Simulation summary

Formula  Symmetry  System  Functional  Remark  Result
hydroxyl-terminated α-Al2O3(0001) at a bridging OH coverage of 15.3 nm⁻²  -  surface O atom (bonded to 2 Al, and to Al of the adsorbate; accepting an H bond from O; level with the adsorbate-free surface's top heavy atom; one of 2 alike) beside the adsorbed product of the step O-H* + O-AlMe2* → (O)2AlMe* + CH4 (earlier: AlMe3 monomer binds at O-H and loses Me as CH4), θ = 0.73 nm⁻²  r²SCAN+rVV10  the product may have lower forms  smallest bond length d(O–Al) 1.77 Å; longest O–Al bond length 1.95 Å; interatomic distance of the O-Al bond (substrate to adsorbate) 1.75 Å; H···A distance as acceptor A in O–H···A 2.21 Å
a-SiC:H with 42 at.% H (modeled as Si40C44H60)  -  reaction Si-H + HF → Si-F + H2 of one molecule with one Si-H bond, at one Si–H bond of length 1.5 Å chosen for an energetically low product, with nearest neighbours 1 H and 3 C for the attacked atom and 1 Si for the leaving atom  r²SCAN+rVV10  barely checked against measurements; the glass is a bond-switching model; probably about 0.2 eV too low, to judge by coupled cluster on molecules  TS energy (relative to the isolated molecule and bare glass) 1.03 eV; E_TS − E(lowest state of the molecule beside the bond) 1.48 eV
Hf0.5Zr0.5O2, polar orthorhombic phase (Pca21)  -  ε_biax = -2%, (011) film, one Hf16Zr16O64 SQS, monodomain, axes: 1 long, 3 along P (P = 0 in fluorite)  r²SCAN+rVV10  not checked against measurements  stiffness matrix element C44 93 GPa; stiffness matrix element C55 104 GPa; stiffness matrix element C66 146 GPa
RhAl(110) (CsCl structure) capped with a thin layer of melt-quenched Ta  -  overlayer of 26 atoms/nm², configurational average (n = 2), 100 Å² surface supercell  r²SCAN + Boltzmann transport  this method missed its lab check on pure metals; a learned potential made the layer; so thin a layer can crystallize, which makes the result depend on the cell; the samples are probably one ordered structure; a wider cell would probably scatter more  1 - p (0 for a specular surface) 0.452; surface-scattering contribution to the resistivity–thickness product per surface, thick-film limit, averaged over current directions 12.79 μΩ cm nm; surface-scattering contribution to the resistivity–thickness product per surface, thick-film limit, current along [001] 14.70 μΩ cm nm; surface-scattering contribution to the resistivity–thickness product per surface, thick-film limit, current along [1-10] 10.94 μΩ cm nm
CuAu-ordered GaAlAs2  P-4m2  C on Al's site, an ordered alloy, with the pure elements as reservoirs  r²SCAN with HSE06 band edges  not checked against measurements  midgap formation energy 5.26 eV; thermodynamically stable charge state at E_F = E_VBM + E_g/2 1 e
reaction CNH* → NH* + C* on Ni/Si-terminated NiSi(010) (axes b < a < c)  -  -  RPBE//rev-vdW-DF2  not checked against measurements  ΔE of reaction with adsorbates at infinite separation -0.64 eV
gas-phase reaction GaMe2Br → GaMe2 + Br  -  -  ωB97M-V//PBE0-D3(BJ)  not checked against measurements  BDE at 298 K 390.9 kJ mol⁻¹; Gibbs free energy change of the reaction at 298 K and 1 bar 352 kJ mol⁻¹; Gibbs free energy change of the reaction at 500 K and 1 bar 325 kJ mol⁻¹; Gibbs free energy change of the reaction at 700 K and 1 bar 298 kJ mol⁻¹
stepwise complex formation reaction [Mg(H2O)6]²⁺ + Cl⁻ ⇌ [MgCl(H2O)5]⁺ + H2O in aqueous medium  -  -  r²SCAN-D4/SMD//B3LYP-D4 with 12 explicit outer waters  the same calculation in ωB97M-V/SMD missed its lab check; the method's mean absolute error on like measurements is 1.9 log units  decadic logarithm of the complexation constant at 25 °C -2.7
a-HfO2 slab with 6.7 surface OH per nm²  -  tetrakis(dimethylamido)hafnium adsorbed on a full inhibitor layer of 2,2,6,6-tetramethyl-3,5-heptanedione (enol) (bound by Hthd + OH* → C11H19O2* + H2O; 1.7 per nm²), cell footprint 1.19 nm²  transition-state theory on HSE06-D3(BJ)//r²SCAN+rVV10  not checked against measurements; one patch of a glass that a learned potential made; with estimated vibrations  log10(k_des/s⁻¹) for molecular desorption at 150 °C 12.1
diamond cubic silicon  Fd-3m, no. 227  Zr_i center, charge 0, spin 1, about C3v symmetry, nucleus: Si with 4 Si at 2.34 to 2.47 Å and 1 Zr at 2.78 Å, 2.78 Å from the atom with the most spin, mean of 3 alike  PBEsol on HSE06 geometries  the ground state is unsure; not fully relaxed; the isotropic part lacks core polarization  Fermi-contact hyperfine coupling a for silicon-29 -1.99 MHz; ²⁹Si anisotropic hyperfine parameter b (with A∥ = a + 2b) -4.81 MHz
α-cristobalite SiO2(101) with 4.9 Q3 silanols per nm²  -  etch step (*CH2)2(*O)SiF + H(g) → (*CH2)(*O)SiF• + *CH3 (H• breaking the Si-C back bond, from the C side; CH2 in place of two of the site's O neighbours), simulation cell with a 1.63 nm² cross-section parallel to the surface  r²SCAN+rVV10  not checked against measurements  adsorption energy E_ads prior to reaction, with negative values for exothermic adsorption -0.08 eV
Ta2N (ditantalum nitride)  P-3m1, no. 164  randomly distributed substitutional Si on Ta sites, Ta-site fraction 5%, overall site fraction 3.0/100  r²SCAN on PBEsol geometries  many defects may have changed form on relaxing  density of states at the Fermi level 0.37 states/(eV atom)
H interstitial in amorphous In-Ga-Zn-O (In:Ga:Zn = 2:2:1)  -  sample #3 (168 atoms), Fermi level at the CBM, relative to ½H2  DFT-r2SCAN  a learned potential made the glass; not checked against measurements  lowest defect formation energy over all sites, charge state +1 -1.23 eV; lowest formation energy over sites at charge -1, considering only hydride configurations at -1 1.06 eV
oxygen vacancy near the a-Al2O3/a-InGaZn4O7 interface  -  1.9 Å from interface 1 in a-Al2O3, coordinated by 4 Al  HISS  one site in one model; one charge is only metastable; not converged with the cell's size; a lower structure may be missing; the same calculation in HSE06 missed its lab check  thermodynamic charge-state transition energy (+2/0) measured from the valence band top of amorphous InGaZn4O7 4.76 eV
a-In–Ga–Zn–O with cation ratio In:Ga:Zn = 4:1:1  -  Ga atom (neighbours O at 1.88, 1.91, 1.92 and 1.99 Å; H at 1.72 Å; nearest metal In at 3.05 Å; 1.72 Å from the defect) at an O vacancy holding two H (charge 0; as two H on metals; the missing O was bonded to 2 In, 1 Ga and 1 Zn; nearest metals Ga at 2.0 Å, In at 2.4 Å, Zn at 2.4 Å, In at 2.5 Å and In at 3.2 Å)  HSE06 on r²SCAN geometries  such values missed their lab check; a learned potential made the glass  C_Q(⁷¹Ga) -11.4 MHz; asymmetry η_Q of the quadrupole coupling tensor 0.75
an isolated pair of neutral He and Sn atoms  -  lowest electronic state found  scalar-relativistic r²SCAN  -  ΔE from the lowest to the next-lowest electronic configuration found at R = 2.6 Å 0.35 eV
individual Mn atom on a free-standing 1H-WSe2 monolayer in which O occupies one Se site of the upper Se plane  -  -  HSE06+rVV10 on r²SCAN+rVV10 geometries  not checked against measurements; assumes that the spin changes freely  activation energy for passing through the sheet from above, starting from the landing site 2.63 eV; penetration barrier from below, relative to the landing site 1.97 eV
sinoite (disilicon dinitride oxide)  -  H_i center, charge 0, spin 1/2, about Cs symmetry, nucleus: O with 2 Si at 1.62 Å, 2.44 Å from the atom with the most spin  DFT-HSE06  this charge is never the stable one  p-orbital spin population in the atom's PAW sphere 0.015 electrons
wurtzite AlN  P63mc  Au on Al's site, in its lowest form at each charge  DD-r²SCAN  not checked against measurements  relaxation volume (charge state -2, electron reservoir at the VBM) 11.7 Å3; defect relaxation volume in charge state -2 at E_F = E_CBM -2.3 Å3; strain derivative of the defect formation energy, dE_f/dε, for biaxial tension in the (001) plane, q = -2, E_F at the VBM -425 meV/%; strain derivative of the defect formation energy under uniaxial tension along [100], charge state -2, Fermi level at the VBM -151 meV/%
4H-SiC (P63mc) with In on 2.08% of the C sites (1.0×10²¹ cm⁻³)  -  periodic array of neutral dopants, site beside 4 Si (hexagonal), at the undoped r2SCAN lattice, site symmetry 3m, no spin-orbit coupling  HSE06 on r²SCAN geometries  not checked against measurements; another form is close in energy, and other methods may prefer it  calculated mean energy of the lowest minority-spin impurity band in the gap (above the valence band edge) 1.40 eV; calculated bottom of the lowest minority-spin impurity band in the gap (above the valence band edge) 1.34 eV; calculated top of the lowest minority-spin impurity band in the gap (above the valence band edge) 1.41 eV; degree of occupation of the lowest minority-spin impurity band in the forbidden gap 100 %; share on In of the lowest minority-spin impurity band in the gap 31 %; fraction of the lowest minority-spin in-gap impurity band localized on the neighbors of In 26 %
interstitial O in amorphous In-Ga-Zn oxide (In:Ga:Zn = 2:3:1)  -  at a site where it rests at charge 0 as a peroxide ion, with O bonded to Ga at 1.97 Å, In at 2.33 Å, In at 2.58 Å, and O bonded to In at 2.29 Å, In at 2.43 Å  DFT-HSE06  a learned potential made the glass; not checked against measurements, and a related check on crystals missed; a single hole may be bound too weakly; one site in one model  transition level ε(-1/0) measured down from the CBM 0.99 eV; transition level ε(-2/-1) measured down from the CBM 1.52 eV; transition level ε(-1/0) measured from the VBM 1.84 eV; transition level ε(-2/-1) measured from the VBM 1.31 eV
gaseous Zr(MeCp)2(OMe)⁻  -  singlet, anion of: methoxobis(methylcyclopentadienyl)zirconium  ωB97X-D3(BJ)  more diffuse functions might bind the anion more  ZPE correction 7.161 eV
bare Mo(110) surface  -  reaction MoCl5 → MoCl4* + Cl* at a full inhibitor layer of thiophene (bound by thiophene → C4H4S*; 2.6 per nm²), less one molecule per cell,, at a gas pressure of 10 Pa, in a 1.54 nm² simulation cell  transition-state theory on optB88-vdW//r²SCAN+rVV10  not checked against measurements; an upper limit; with estimated vibrations  log10 of the site-normalized net reaction rate in s⁻¹ at 250 °C, with competing channels neglected 4.1; log10 of the site-normalized net reaction rate in s⁻¹ at 400 °C, with competing channels neglected 4.1; log10 of the site-normalized net reaction rate in s⁻¹ at 550 °C, with competing channels neglected 4.0
a-In–Ga–Zn–O with cation ratio In:Ga:Zn = 1:1:4  -  O atom (bonded to 1 In, 1 Ga and 2 Zn; 3.61 Å from the defect) at interstitial H (charge -1; as H on metal; nearest metals Zn at 1.6 Å, Zn at 1.7 Å, Zn at 2.9 Å, Ga at 3.2 Å and In at 3.5 Å)  DFT-r2SCAN  such values missed their lab check; a learned potential made the glass; usually not the lowest form at this charge; includes a lasting rearrangement of the glass  electric quadrupole coupling constant C_Q of the O-17 nucleus 2.36 MHz; asymmetry η_Q of the quadrupole coupling tensor 0.82